With HSE06-D3(BJ)//r2SCAN+rVV10, we obtain for the reaction O-Ru(C5H5)* + O3 → O-Ru(C5H5O3)* (oxidant's insertion; following O-H* + RuCp2 → O-Ru(C5H5)* + CpH; the grafted Ru is bonded to one O and one OH of the surface) on alpha-cristobalite SiO₂ (101) surface, single silanol coverage 4.9 /nm² (A = 1.63 nm² per surface cell) (remark: not checked against measurements; the surface has already gained unpaired spins) an adsorption energy before reaction (negative if bound) of -0.93 eV.

With ωB97M-V//r2SCAN+rVV10, we obtain for the etch step (*Ge)3Ge(NH2) + HCl(g) → (*Ge)2GeCl(NH2) + *GeH (HCl breaking the Ge-Ge back bond) on (111) surface of germanium with one H atop every top-layer Ge atom (surface area of 1.25 nm² per cell) (remark: not checked against measurements; a proton is already shared or passed in the adsorbed state) an adsorption energy before reaction (negative if bound) of -0.63 eV.